DFT results

ωB97M-V//r²SCAN+rVV10 run on Si(OEt)4 adsorbed on amorphous HfO2 with 6.7 OH per nm², coverage 0.84 per nm², intact (remark: not checked against measurements; one small patch, and a learned potential made the glass; a bond of the surface opens) finished: binding energy to the surface (negative if bound) = -2.06 eV
HSE06-D3//r²SCAN+rVV10 run on BuSH adsorbed on dried amorphous SiO2, with strained, exposed Si and 1.4 free OH per nm², adsorbed as the whole molecule, 0.69 per square nanometre (remark: the same calculation in r2SCAN+rVV10 missed its lab check; one small patch, and a learned potential made the glass; the surface is metastable, as it has a lower form) finished: binding energy to the surface (negative if bound) = -1.27 eV
rev-vdW-DF2 run on BHI₂ on the (321) surface of molybdenum (remark: this method missed its lab check; some starts fell apart, so it may be short-lived) finished: ΔE_ads (negative for stable adsorption) = -1.40 eV, E_f [HI(g)/BH₃(g)/H₂(g) reference] = -2.66 eV
HSE06-D3//r²SCAN+rVV10 run on Ti(OiPr)4 adsorbed on fluorinated α-Al2O3(0001), with 15.3 bridging F per nm², coverage 0.73 per nm², intact (remark: not checked against measurements) finished: binding energy to the surface (negative if bound) = -0.99 eV
RPBE//rev-vdW-DF2 run on CH3OH adsorbed on Ru(10-11) (remark: the same calculation in rev-vdW-DF2 missed its lab check) finished: ΔE_ads (negative for stable adsorption) = -0.23 eV, E_f [CH₄(g)/H₂O(g)/H₂(g) reference] = 1.06 eV
ωB97M-V//r²SCAN+rVV10 run on atomic O on the β-Si₃N₄(101̄0) surface carrying 4.5 NH₂ and 4.5 NH per nm², surface coverage 0.76 /nm² (remark: not checked against measurements; at best metastable, as a reacted form is lower in r2SCAN+rVV10; a bond of the surface opens) finished: binding energy to the surface (negative if bound) = -2.82 eV, ΔE_ads relative to ½ O₂(g) = -0.14 eV
rev-vdW-DF2//r²SCAN+rVV10 run on CH3F adsorbed on bare Si(100), with buckled dimers (p(2×2)), coverage 0.85 per nm², intact (remark: the same calculation in r2SCAN+rVV10 missed its lab check) finished: binding energy to the surface (negative if bound) = -0.40 eV
HSE06-D3//r²SCAN+rVV10 run on tBuNH2 adsorbed on bare anatase TiO2(101), adsorbed as the whole molecule, 0.86 per square nanometre finished: binding energy to the surface (negative if bound) = -1.63 eV
rev-vdW-DF2 run on TiN(111) with 1 ML NH on the next N sites and adsorbed N₂H₄, adsorbed as the whole molecule, 1.08 per square nanometre (remark: not checked against measurements; an idealized termination) finished: binding energy to the surface (negative if bound) = -0.33 eV
vdW-DF2 run on NH₃/W(110), clean surface, adsorbed as the whole molecule, 0.88 per square nanometre (remark: the same calculation in r2SCAN+rVV10 missed its lab check) finished: binding energy to the surface (negative if bound) = -0.93 eV